First-principles data

At the r²SCAN ΔSCF on r²SCAN+rVV10 geometries level, a Mo atom (bonded to 2 O and 2 Cl, and to 2 N of the surface) of intact adsorbed MoO2Cl2 on AlN(10-10), with one NH2 on each top Al and one H on each top N (coverage 1.08 per nm²) (remark: not checked against measurements; less sure for a transition metal in a compound) shows a Mo 3d5/2 core-level shift in the initial-state approximation, referenced to Mo with 2 O and 2 Cl bonded neighbours in gaseous MoO2Cl2 of -1.80 eV.
According to DD-PBE0 on HSE06 geometries, Cd on Ga's site next to S on N's site in wurtzite GaN (P63mc) (charge +1, spin 1/2, about C1 symmetry, nucleus: N with 3 Ga at 1.94 to 1.95 Å and 1 Cd at 2.21 Å, with the most spin) has a ¹⁴N Fermi contact hyperfine constant of 14.0 MHz, a ¹⁴N anisotropic hyperfine constant b (A∥ = a + 2b) of 20.0 MHz, a ¹⁴N quadrupole coupling constant e²qQ/h of 2.60 MHz and a spin density integrated over the atom's Voronoi cell of 0.408 electrons.
At the PBEsol on HSE06 geometries level, the La_Zr–Ti_Zr pair in monoclinic zirconia (P21/c, No. 14) (charge -2, spin 1/2, about C1 symmetry, nucleus: Ti with 7 O at 1.92 to 2.66 Å, part of the defect and with the most spin) (remark: transition-metal guests' couplings missed their lab check; the orbital term is left out, and may be large) shows an A_dip(⁴⁷Ti) (A∥ = A_iso + 2A_dip) of -13.8 MHz.
At the HSE06 on r²SCAN geometries level, an O atom (bonded to 3 Ga at 1.86 to 1.91 Å) in amorphous Ga-Zn mixed oxide with a molar Ga-to-Zn ratio of 2:1 (pristine structure from quench run 4) (remark: such values missed their lab check; a learned potential made the glass) shows a nuclear quadrupole coupling constant C_Q of ¹⁷O of 4.13 MHz.